Q: What does B2GP-PLYP-D3(BJ)//ωB97X-D3(BJ) give for the gas-phase dissociative electron attachment e⁻ + MoF5Cl → MoF4Cl + F⁻ (remark: not checked against measurements)?
A: The 0 K thermochemical threshold energy is 0.13 eV.

Q: What does LAK on r2SCAN geometries give for a Ga atom (bonded to 4 O; 3.95 Å from the defect) at an O vacancy (charge +2; the missing O was bonded to 2 In and 2 Zn; nearest metals In at 2.2 Å, Zn at 2.2 Å, Zn at 2.2 Å, In at 2.3 Å and Zn at 3.6 Å) in amorphous multicomponent oxide with In, Ga and Zn cations in a mole ratio of 5:1:6 (remark: such values missed their lab check; a learned potential made the glass; includes a lasting rearrangement of the glass)?
A: The ⁷¹Ga quadrupolar coupling constant C_Q is 19.4 MHz.

Q: What does r2SCAN+rVV10//rev-vdW-DF2 give for the reaction H2* → 2 H* on Ru(0001) precovered with 2.5 chd per nm² (1.59 nm² cell, chd: 1,3-cyclohexadiene) (remark: not checked against measurements; an adsorbed state may be short-lived)?
A: The reaction energy with each species adsorbed separately is -0.77 eV.

Task: estimate the CCSD(T)//ωB97X-D3(BJ) result for the gas-phase dissociation GeMeF2 → GeMeF + F (remark: not checked against measurements).
Answer: ΔE_diss(0 K) 3.86 eV

Q: What does DD-RSH-CAM give for La on Al's site in InAl7N8 in Cm (an ordered alloy, on the 2a site with 4 N neighbours at a mean 1.91 Å)?
A: The nearest-neighbour distance d_NN of La (neighbour: N), charge +2 is 2.23 Å, the Δr(La) from the lattice site, q = +2 is 0.14 Å, the nearest-neighbour distance d_NN of La (neighbour: N), charge +1 is 2.28 Å, the Δr(La) from the lattice site, q = +1 is 0.11 Å, the nearest-neighbour distance d_NN of La (neighbour: N), charge 0 is 2.27 Å and the Δr(La) from the lattice site, q = 0 is 0.05 Å.

Task: estimate the r2SCAN-D4//ωB97X-D3(BJ) result for the dissociation of an isolated ScH2(NH2) molecule into ScH(NH2) and H⁻ upon capture of a free electron (remark: not checked against measurements).
Answer: 0 K thermochemical threshold energy 2.38 eV

Q: What does HSE06 give for C on Ta's site in Ta3N5 in Cmcm (on the 8f site with 6 N neighbours at a mean 2.09 Å) (remark: not checked against measurements)?
A: The most positive stable charge state is 3 e and the q_min (lowest stable charge state) is -1 e.

Task: estimate the HSE06-D3//r2SCAN+rVV10 result for W(CO)6 adsorbed on fluorinated monoclinic HfO2(001), with 7.6 bridging F per nm² (coverage 0.95 per nm², intact) (remark: not checked against measurements; one of several forms of this termination; the surface is metastable, as it has a lower form).
Answer: adsorbate binding energy E_b (more negative = stronger binding) -1.04 eV

Q: What does r2SCAN+rVV10 give for a single Cu adatom at a B step (with a triangular microfacet), with Mg in every second site of its edge, of Cu(111) (remark: this method missed its lab check on barriers; the adatom is metastable, as it's lower once it enters or rearranges the surface; the added element's arrangement is assumed)?
A: The hop barrier on the terrace at the top of the step is 0.071 eV, the barrier to adatom hopping along the ascending step edge, on the lower terrace side is 0.440 eV, the E_a for step descent by hopping (initial state at the upper step edge) is 0.700 eV, the ES barrier for descent by hopping, E_saddle(step) − E_saddle(terrace) is 0.450 eV, the step-descent barrier by exchange, from the upper step edge is 0.178 eV and the saddle-point energy for step descent by exchange relative to the terrace-diffusion saddle point is -0.071 eV.

Q: What does r2SCAN+rVV10 give for h-BN-like Al0.67Sc0.33N with 12.5% Gd substitution on the cation sublattice, layers constrained to be planar (0 GPa, Al26Sc16Gd6N48 quasirandom supercell, single configuration)?
A: The effective coordination number around N is 4.2 and the mean N bond length is 2.050 Å.

Task: estimate the r2SCAN+rVV10//rev-vdW-DF2 result for the reaction Mo((CH3)3CN)2Cl2* + AlH3* → Mo((CH3)3CN)2Cl* + AlH3Cl* on Mo(110) (remark: the same calculation in rev-vdW-DF2 missed its lab check; a lower path, on which other bonds change too, may exist; the barrier may be far too high, as the path may not begin at the reactant's lowest pose).
Answer: activation barrier from reactants adsorbed at infinite separation 0.77 eV

Q: What does r2SCAN-D4//ωB97X-D3(BJ) give for the gas-phase dissociative electron attachment e⁻ + c-C6H12 → C6H11 (SMILES [CH]1CCCCC1) + H⁻ (parent molecule: cyclohexane) (remark: not checked against measurements)?
A: The 0 K thermochemical threshold energy is 3.25 eV.

Q: What does r2SCAN+rVV10//rev-vdW-DF2 give for the reaction Rh(C2H4)2(Cp)* → Rh(cyclo[CCHCHCHCH])(C2H4)2* + H* on Rh(111) precovered with 1.9 (Cp) per nm² (periodic surface cell of 1.57 square nanometres) (remark: the same calculation in rev-vdW-DF2 missed its lab check on clean surfaces' barriers; the slab's lower magnetic state isn't used)?
A: The barrier height from the adsorbed reactant to the transition state is 0.38 eV and the E_TS(covered) − E_TS(clean), both relative to the gas phase is 0.26 eV.

Task: estimate the DD-r2SCAN result for Sb on Zn's site in wurtzite ZnO in P63mc (in its lowest form at each charge) (remark: not checked against measurements).
Answer: P_min (q = +1, E_F at VBM), lowest principal value of the elastic dipole tensor P_ij (P > 0 for expansion) 6.8 eV, middle of the three eigenvalues of the elastic dipole P, charge state q = +1, Fermi level pinned at the VBM, P > 0 for expansion 12.5 eV and elastic dipole tensor, max. principal value (q = +1, E_F at VBM, > 0 for expansion) 12.7 eV

Task: estimate the HSE06-D3(BJ)//r2SCAN+rVV10 result for the etch step (*GeH)(*Si)2SiH + H2O(g) → (*GeH)(*Si)SiH(OH) + *SiH (H2O breaking the Si-Si back bond) on Si0.5Ge0.5(100)-(2×1), with one H on each dimer atom (at the Si that starts bonded to H at 1.49, Si at 2.35, Si at 2.36 and Ge at 2.46 Å, whose 2.36 Å bond breaks, 1.22 nm² cell) (remark: not checked against measurements; one random arrangement of the alloy).
Answer: E_ads = E(surface + reactant) − E(surface) − E(reactant) -0.22 eV, energy change on forming the product from the separated reactants -0.03 eV and reaction energy from separated reactants to product at the most favorable site found -0.08 eV

Task: estimate the r2SCAN result for an ordered substitutional alloy with Ge occupying 1/2 of the Si sites in elemental silicon in Fd-3m (charge-neutral SiGe cell with F-43m symmetry, sheared on the (111) plane in the [11-2] direction, remaining stresses relaxed to zero).
Answer: d(Si–Ge) of the most stretched bond at shear strain γ = 17.5% 2.441 Å, d(Si–Ge) of the most stretched bond at shear strain γ = 21% 2.446 Å, d(Si–Ge) of the most stretched bond at shear strain γ = 24.5% 2.452 Å, d(Si–Ge) of the most stretched bond at shear strain γ = 28% 2.457 Å, d(Si–Ge) of the most stretched bond at shear strain γ = 31.5% 2.464 Å and d(Si–Ge) of the most stretched bond at shear strain γ = 35% 2.471 Å

Task: estimate the r2SCAN ΔSCF on r2SCAN+rVV10 geometries result for an O atom (bonded to C and Si, and to Al of the surface; O-C 1.45 Å, O-Si 1.74 Å, O-surface Al 2.07 Å) of intact adsorbed Si(OEt)4 on pristine NiAl(110) (surface concentration Γ = 1.08 nm⁻²) (remark: its lab check passed, but had no case like this; partly dissociated, with a bond stretched by over 18%).
Answer: BE(O 1s) relative to the Fermi edge with single-line experimental calibration 532.53 eV

Task: estimate the r2SCAN result for an O atom (bonded to 3 In and 1 Ga; 3.45 Å from the defect) at an O vacancy (charge 0; the missing O was bonded to 2 In and 2 Zn; nearest metals In at 1.8 Å, Zn at 2.0 Å, Zn at 2.1 Å, In at 2.4 Å and Zn at 3.2 Å) in amorphous multicomponent oxide with In, Ga and Zn cations in a mole ratio of 3:1:1 (remark: not checked against measurements; a learned potential made the glass; with the core hole its sign may differ).
Answer: initial-state O 1s core-level binding energy shift relative to the O average in the defect-free film 0.00 eV and initial-state O 1s core-level binding energy shift relative to the same atom in the defect-free structure 0.14 eV

Task: estimate the ωB97M-V/SMD//B3LYP-D4 result for the aqueous cleavage of the As-O bond of As(OH)2-OAs(OH)2 (a cluster model of the native oxide of a III-V compound of As) by F⁻ (3 added explicit waters, c(etchant) = 1 mol/L, along the associative path) (remark: this method missed its lab check; the change with temperature is unreliable).
Answer: overall free-energy barrier ΔG‡ (80 °C, largest climb from the reactants or any earlier minimum) 74.3 kJ mol⁻¹ and log10 k (Eyring, per bond, k in s⁻¹, 80 °C, 1 M etchant) 1.9

Task: estimate the rev-vdW-DF2 result for substitutional In at the Ir site 0.6 Å below the Si-terminated IrSi(011) surface (b < a < c setting, In relaxes off-site).
Answer: vertical position of In above the clean surface's outermost atoms 0.96 Å, shift of In from its lattice site 1.65 Å, closest indium–iridium contact distance 2.76 Å, closest indium–silicon contact distance 2.86 Å, Bader charge on In 0.48 e and maximum atomic displacement d_max in the host 0.25 Å

Q: What does r2SCAN give for W_Sn in rutile tin(IV) oxide (q = +2) (remark: such values missed their lab check)?
A: The O 1s binding-energy shift from the defect-free crystal in the initial-state approximation (average of 4 atoms 1.9 Å from the defect center) is 1.52 eV, the O 1s binding-energy shift from the defect-free crystal in the initial-state approximation (average of 2 atoms 2.0 Å from the defect center) is 1.33 eV and the O 1s binding-energy shift from the defect-free crystal in the initial-state approximation (average of 4 atoms 3.6 Å from the defect center) is 0.61 eV.

Task: estimate the ωB97M-V/C-PCM//B3LYP-D4 result for aqueous-phase oxidation of SiHF2-H at the Si-H bond by the HO2⁻ anion (explicit solvation by 3 extra H2O, etchant conc. 1 M, nonconcerted oxidation, alternate mechanism to the lowest found) (remark: this method missed its lab check; rough, as a constrained structure stands in for a saddle; probably too high, as this functional overestimates saddles with a long O-O bond).
Answer: overall free-energy barrier ΔG‡ (25 °C, largest climb from the reactants or any earlier minimum) 86.4 kJ mol⁻¹

Q: What does PBE0-D3(BJ) on r2SCAN+rVV10 geometries give for one Ne atom in amorphous SiO2 with one OH group per six Si atoms (Si36O75H6 model) (at one cell's limiting aperture, a ring window of 12 Si and 12 O atoms, centered 2.45 Å from the closest atom of the undeformed glass, nearest contact Ne–O 2.58 Å) (remark: not checked against measurements; the glass is a bond-switching model)?
A: The gas permeation barrier, taken as the maximum insertion energy along the easiest path through the glass with respect to the free gas is 0.13 eV and the E_a for diffusion (highest transition state on the easiest route through the glass vs. the most stable site) is 0.24 eV.

Q: What does HSE06 on r2SCAN geometries give for the laterally shifted antiphase boundary on (110) in cubic zinc monosulfide in F-43m (laterally displaced from the ideal structure) (remark: not checked against measurements)?
A: The planar fault energy is 498 mJ/m².